{"compound": "Lu2GaAlO6", "space_group": "Cm", "method": "r2SCAN+rVV10", "remark": "doubtful: it includes the strain energy of another functional's geometry", "formation energy [eV per atom]": -3.20}
{"compound": "Ga₄Fe", "space_group": "Im-3m, No. 229", "method": "GGA-PBEsol", "remark": "doubtful", "formation energy [eV per atom]": -0.16}